crystal, space group, theory, result, lab value
VO2, P-1, r2SCAN+U, E_above_hull 30 meV/atom; mass per unit volume 3.91 g/cm3, VO2 (P21/c): density = 4.65 g/cm³
orthorhombic B4 V1 W3, Pmm2, DFT-r2SCAN, NN B–B separation 1.83 Å; NN V–B separation 2.26 Å; NN W–B separation 2.30 Å, -
hexagonal boron trichloride, P63/m, DFT-HSE06, calculated band gap E_g 5.91 eV, -
monoclinic Ba1 P2 Pt1, Cm, DFT-HSE06, "calculated smallest direct band-gap energy E_g,dir 0.91 eV; bandgap calculated with spin–orbit coupling (SOC) 0.19 eV; calculated SOC-corrected minimum direct gap 0.90 eV", -
orthorhombic Ag1 Al1 Rb2 Sb2, Ibam, DFT-HSE06, calculated band gap E_g 0.80 eV, -
monoclinic Ba4 Ge1 Sn1, C2/c, DFT-r2SCAN, per-atom electron population of the occupied Ge(4s) states 1.8; normalized first moment of the occupied Ge 4s projected density of states about E_F -7.36 eV; per-atom electron population of the occupied Ge(4p) states 4.1; normalized first moment of the occupied Ge 4p projected density of states about E_F -1.14 eV, -
tetragonal La1 Pd1 Sc2, P4/mmm, DFT-r2SCAN, per-atom electron population of the occupied Pd(4d) states 9.3; normalized first moment of the occupied Pd 4d projected density of states about E_F -3.61 eV, -
monoclinic Au5 Sc1, C2/m, DFT-r2SCAN, C46 -12.8 GPa, -
orthorhombic F7 Na2 Ni1 V1, Imma, r2SCAN+U shifted to the HSE06 gap, "E_onset (direct absorption, α = 1/μm) 5.45 eV; calculated blueshift of the absorption onset from the bandgap 1.81 eV; E_onset (direct absorption, α = 10/μm) 5.52 eV; optical absorption coefficient for vertical transitions at a wavelength of 589 nm 0.00 per μm; limiting efficiency of a 0.5-micrometre-thick solar cell based on the direct absorption spectrum 0.1 %", -
rhombohedral Ac1 Br1 Mg1 Sn1, R-3m, r2SCAN+rVV10, valence-band hole effective mass within the ab plane 0.91 m₀; hole effective mass along [001] 3.6 m₀, -
tetragonal Co5 Ta1 V2, I4/mmm, DFT-r2SCAN, spectral position of the reflectivity minimum 530 nm; reflectance at the dip minimum 53 %, -
monoclinic Au1 Hf1 Si1, C2/m, DFT-r2SCAN, "absorption cross section per particle volume (C_abs/V) for a small sphere immersed in water, 400 to 700 nm 13 μm²/μm³; absorption cross section per particle volume (C_abs/V) for a small sphere immersed in water, 700 to 1350 nm 5.2 μm²/μm³", -